First-principles data

Formula & Space group & System & Theory & Result \\
\hline
(110)-oriented tetragonal AuBa$_{2}$La surface & #99 & slab thickness = 11.1 Å & PBEsol & density of states within about 0.2 eV of the Fermi level 1.481 states/eV per atom \\
tetragonal CrW$_{8}$ & #139 & - & TASK & density of states within about 0.2 eV of the Fermi level 0.398 states/eV per atom \\
(10$\bar{1}$0)-oriented hexagonal AlGa$_{2}$Zr$_{6}$ surface & #189 & slab thickness = 13.0 Å & HSE06 & density of states within about 0.2 eV of the Fermi level 0.981 states/eV per atom \\
(10$\bar{1}$0)-oriented hexagonal Cu$_{2}$V surface & #191 & slab thickness = 7.2 Å & r2SCAN+rVV10 & density of states within about 0.2 eV of the Fermi level 0.926 states/eV per atom \\
TiTaSn & - & (001) film, about 7 Å thick, with Al for the outermost Sn & PBEsol & density of states within about 0.2 eV of the Fermi level 1.449 states/eV per atom \\
(110)-oriented cubic AlCoCuRu surface & #216 & slab thickness = 8.2 Å & HISS & density of states within about 0.2 eV of the Fermi level 0.314 states/eV per atom; spin polarisation near the Fermi level 10.67 %; largest spin moment on one atom 2.061 μB \\
rhombohedral Cr$_{2}$NRh & #160 & - & HSE06 & density of states within about 0.2 eV of the Fermi level 0.644 states/eV per atom; mean Fermi velocity 3.624 10⁵ m/s \\
(110)-oriented cubic Cu$_{2}$LiSi surface & #225 & slab thickness = 6.0 Å & PBEsol & density of states within about 0.2 eV of the Fermi level 0.414 states/eV per atom \\
(11$\bar{2}$0)-oriented WC-type hafnium monosulfide surface & - & slab thickness = 11.7 Å & WC & density of states within about 0.2 eV of the Fermi level 0.667 states/eV per atom \\
MgLaPd2Al & P4/nmm & (100) surface, 6.4 Å film & r2SCAN+rVV10 & density of states within about 0.2 eV of the Fermi level 0.653 states/eV per atom \\
tetragonal CoSn$_{4}$ & #125 & - & r2SCAN+SOC & density of states within about 0.2 eV of the Fermi level 0.401 states/eV per atom \\
monoclinic S$_{4}$Se$_{2}$TaW$_{2}$ & #8 & - & SCAN+rVV10 & density of states within about 0.2 eV of the Fermi level 0.318 states/eV per atom \\
(110)-oriented cubic Cu$_{2}$InMg surface & #225 & slab thickness = 11.1 Å & HSE06 & density of states within about 0.2 eV of the Fermi level 0.253 states/eV per atom \\
tetragonal B$_{2}$Fe$_{2}$N$_{3}$Y$_{3}$ & #139 & - & PBEsol & density of states within about 0.2 eV of the Fermi level 0.257 states/eV per atom; spin polarisation near the Fermi level -29.67 %; shear modulus (Hill average) 115.9 GPa; Young's modulus (Hill average) 290.9 GPa; elastic constant C11 311.5 GPa; elastic constant C12 178.0 GPa \\
hexagonal ReO$_{3}$ (rhenium trioxide) & #191 & (10$\bar{1}$0) face, slab thickness = 6.2 Å & PBEsol & density of states within about 0.2 eV of the Fermi level 0.321 states/eV per atom \\
Ca2Au6Sb & P-3m1 & (10-10) surface, 16.5 Å film & r2SCAN & density of states within about 0.2 eV of the Fermi level 0.331 states/eV per atom \\